DFT results

CoIr2Ru2 in R3m, rhombohedral by r²SCAN (remark: doubtful: it includes the strain energy of another functional's geometry) => E_form 0.1 eV per atom